DFT results

crystal; system; functional; remark; result
loss of one H atom from adsorbed CCH2CHC to the Ir(111) surface, leaving CCHCHC* and H*; -; harmonic transition-state theory on r2SCAN+rVV10//rev-vdW-DF2; the same calculation in rev-vdW-DF2 missed its lab check on barriers; "log10 of the forward rate constant in s⁻¹ (200 °C) 6.4; log10 of the forward rate constant in s⁻¹ (300 °C) 7.6; log10 of the forward rate constant in s⁻¹ (400 °C) 8.4; log10 of the backward rate constant in s⁻¹ (300 °C, per site at unit coverages) 4.3"
reaction Ru(Cp)* + H* → Ru* + CpH* on Ru/Si-terminated CsCl-type RuSi(110); -; harmonic transition-state theory on rev-vdW-DF2; "this method missed its lab check on barriers; the saddle is only one stage's, and another may be higher; DFT didn't follow the whole path"; "log10 of the forward rate constant in s⁻¹ (200 °C, per site at unit coverages) -18.5; log10 of the forward rate constant in s⁻¹ (300 °C, per site at unit coverages) -13.1; log10 of the forward rate constant in s⁻¹ (400 °C, per site at unit coverages) -9.4; log10 of the backward rate constant in s⁻¹ (300 °C, per site at unit coverages) 0.7"
surface reaction AlH(CH3)_ads → Al(CH3)_ads + H_ads on NiAl(110), Al/Ni termination; -; harmonic transition-state theory on optB88-vdW//rev-vdW-DF2; the same calculation in rev-vdW-DF2 missed its lab check on barriers; "log10 of the forward rate constant in s⁻¹ (200 °C) 12.4; log10 of the forward rate constant in s⁻¹ (300 °C) 12.5; log10 of the forward rate constant in s⁻¹ (400 °C) 12.7; log10 of the backward rate constant in s⁻¹ (300 °C, per site at unit coverages) 11.6"
elementary step *SiHF3 → *SiHF2 + *F on the Ni/Si-terminated (010) facet of NiSi in the cell setting with b < a < c; -; harmonic transition-state theory on RPBE//rev-vdW-DF2; "the saddle has no imaginary mode on a rigid slab; the reactant is unbound in this method, so this means little"; "log10 of the forward rate constant in s⁻¹ (200 °C) 8.6; log10 of the forward rate constant in s⁻¹ (300 °C) 9.2; log10 of the forward rate constant in s⁻¹ (400 °C) 9.6"
elementary step Ru(cyclo[C(CH2CH2)CHCHCHCH])(ads) → Ru(ads) + cyclo[C(CH2CH2)CHCHCHCH](ads) on the Ru(10-11) surface; -; harmonic transition-state theory on RPBE//rev-vdW-DF2; DFT didn't follow the whole path; "log10 of the forward rate constant in s⁻¹ (200 °C) -8.7; log10 of the forward rate constant in s⁻¹ (300 °C) -5.1; log10 of the forward rate constant in s⁻¹ (400 °C) -2.5; log10 of the backward rate constant in s⁻¹ (300 °C, per site at unit coverages) -2.0"
reaction Rh(hfac)* → Rh(CF3C(O)CC(CF3)O)* + H* on Rh(111); hfac: hexafluoroacetylacetonate; harmonic transition-state theory on RPBE//rev-vdW-DF2; -; "log10 of the forward rate constant in s⁻¹ (200 °C) 3.5; log10 of the forward rate constant in s⁻¹ (300 °C) 5.2; log10 of the forward rate constant in s⁻¹ (400 °C) 6.4; log10 of the backward rate constant in s⁻¹ (300 °C, per site at unit coverages) 5.0"
*AlH2(CH3) → *AlH(CH3) + *H on Al3Ta(110) (Al-terminated); -; harmonic transition-state theory on r2SCAN+rVV10//rev-vdW-DF2; the same calculation in rev-vdW-DF2 missed its lab check on barriers; "log10 of the forward rate constant in s⁻¹ (200 °C) 5.8; log10 of the forward rate constant in s⁻¹ (300 °C) 7.2; log10 of the forward rate constant in s⁻¹ (400 °C) 8.2; log10 of the reaction probability per collision from the gas (300 °C) 0.0"
loss of one H atom from adsorbed BHCl to the Mo(321) surface, leaving BCl* and H*; -; harmonic transition-state theory on optB88-vdW//rev-vdW-DF2; the same calculation in rev-vdW-DF2 missed its lab check on barriers; "log10 of the forward rate constant in s⁻¹ (200 °C) 10.1; log10 of the forward rate constant in s⁻¹ (300 °C) 10.6; log10 of the forward rate constant in s⁻¹ (400 °C) 11.0; log10 of the backward rate constant in s⁻¹ (300 °C, per site at unit coverages) 5.2"
reaction NiCp(NO)* + H* → Ni(NO)* + CpH* on Si-terminated NiSi2(111); -; harmonic transition-state theory on rev-vdW-DF2; "this method missed its lab check on barriers; a much lower path may exist"; "log10 of the forward rate constant in s⁻¹ (200 °C, per site at unit coverages) -1.9; log10 of the forward rate constant in s⁻¹ (300 °C, per site at unit coverages) 1.0; log10 of the forward rate constant in s⁻¹ (400 °C, per site at unit coverages) 3.0; log10 of the backward rate constant in s⁻¹ (300 °C, per site at unit coverages) -1.3"
CH3O_ad → CH3_ad + O_ad on δ-Ni2Si (100) (Ni-terminated, axes b < a < c); -; harmonic transition-state theory on rev-vdW-DF2; this method missed its lab check on barriers; "log10 of the forward rate constant in s⁻¹ (200 °C) -0.9; log10 of the forward rate constant in s⁻¹ (300 °C) 1.6; log10 of the forward rate constant in s⁻¹ (400 °C) 3.3; log10 of the backward rate constant in s⁻¹ (300 °C, per site at unit coverages) -1.5"
the reaction SiCl3I* → SiCl3* + I* on Si-terminated tetragonal WSi2(112); -; harmonic transition-state theory on r2SCAN+rVV10//rev-vdW-DF2; the same calculation in rev-vdW-DF2 missed its lab check on barriers; "log10 of the forward rate constant in s⁻¹ (200 °C) 7.9; log10 of the forward rate constant in s⁻¹ (300 °C) 8.7; log10 of the forward rate constant in s⁻¹ (400 °C) 9.3; log10 of the backward rate constant in s⁻¹ (300 °C, per site at unit coverages) -7.1; log10 of the reaction probability per collision from the gas (300 °C) -3.7"
surface reaction C2H5_ads → CH3_ads + CH2_ads over Co(0001); -; harmonic transition-state theory on optB88-vdW//rev-vdW-DF2; the same calculation in rev-vdW-DF2 missed its lab check on barriers; "log10 of the forward rate constant in s⁻¹ (200 °C) 3.2; log10 of the forward rate constant in s⁻¹ (300 °C) 5.0; log10 of the forward rate constant in s⁻¹ (400 °C) 6.3; log10 of the backward rate constant in s⁻¹ (300 °C, per site at unit coverages) 4.6"
loss of one F atom from adsorbed SiHF2 to the W(110) surface, leaving SiHF* and F*; -; harmonic transition-state theory on rev-vdW-DF2; this method missed its lab check on barriers; "log10 of the forward rate constant in s⁻¹ (200 °C) 9.7; log10 of the forward rate constant in s⁻¹ (300 °C) 10.2; log10 of the forward rate constant in s⁻¹ (400 °C) 10.6; log10 of the backward rate constant in s⁻¹ (300 °C, per site at unit coverages) 8.7"
the reaction Ti(cyclo[CCHCHCHCH])* → Ti* + cyclo[CCHCHCHCH]* on Si-terminated C54-TiSi2(111); -; harmonic transition-state theory on RPBE//rev-vdW-DF2; -; "log10 of the forward rate constant in s⁻¹ (200 °C) -6.9; log10 of the forward rate constant in s⁻¹ (300 °C) -3.3; log10 of the forward rate constant in s⁻¹ (400 °C) -0.7"
reaction EtCpH* → (EtCp)* + H* on Al-terminated RuAl(100); EtCpH: 1-ethylcyclopentadiene; harmonic transition-state theory on RPBE//rev-vdW-DF2; -; "log10 of the forward rate constant in s⁻¹ (200 °C) 8.9; log10 of the forward rate constant in s⁻¹ (300 °C) 9.7; log10 of the forward rate constant in s⁻¹ (400 °C) 10.3; log10 of the backward rate constant in s⁻¹ (300 °C, per site at unit coverages) 5.8; log10 of the reaction probability per collision from the gas (300 °C) -6.4"
Mo(NH)Br2* decomposition to MoNBr2* + H* over Mo/N-terminated β-Mo2N(001); -; harmonic transition-state theory on rev-vdW-DF2; "this method missed its lab check on barriers; a lower path, on which other bonds change too, may exist"; "log10 of the forward rate constant in s⁻¹ (200 °C) 2.8; log10 of the forward rate constant in s⁻¹ (300 °C) 4.7; log10 of the forward rate constant in s⁻¹ (400 °C) 6.1; log10 of the backward rate constant in s⁻¹ (300 °C, per site at unit coverages) 1.3"